DFT results

[DFT-PBEsol] CoIr4 (I4/m, No. 87): density of states within about 0.4 eV of the Fermi energy = 1.131 states/eV per atom, DOS spin polarization near EF = -1.25 %, maximum local spin moment = 1.087 μB
[DFT (LDA)] InAu4Sb (P2/c, No. 13), point defect In(Sb)^0, supercell size: 24 atoms: density of states within about 0.4 eV of the Fermi energy = 0.356 states/eV per atom
[DFT-PBEsol] BaSbAs2 (C2/m, No. 12): density of states within about 0.4 eV of the Fermi energy = 0.183 states/eV per atom
[DFT-PBEsol] Ti2Mo5 (R-3m), V substituting for Mo (site 2 of 3), 1 in 20: density of states within about 0.4 eV of the Fermi energy = 0.833 states/eV per atom
[DFT-HSE06] ZnAl5Fe8Ge2 (I4mm, No. 107), middle one of the dopant pairs: density of states within about 0.4 eV of the Fermi energy = 0.276 states/eV per atom, DOS spin polarization near EF = -13.09 %, total spin moment per cell = 19.36 μB, maximum local spin moment = 3.041 μB
[DFT-PBEsol] LaCaN4 (C2, No. 5), point defect N(i)^0, supercell size: 24 atoms: density of states within about 0.4 eV of the Fermi energy = 0.433 states/eV per atom
[DFT-r2SCAN] TiAl3 (titanium trialuminide) (R-3m, No. 166), point defect Al(Ti)^0, supercell size: 36 atoms: density of states within about 0.4 eV of the Fermi energy = 0.458 states/eV per atom
[DFT-r2SCAN] Nb2Ti2Pb3BaO12 (I4mm, No. 107): density of states within about 0.4 eV of the Fermi energy = 0.249 states/eV per atom, formation energy referenced to the P4/mmm phases of Pb2TiNbO6 and Ba2TiNbO6 = -2.236 meV atom⁻¹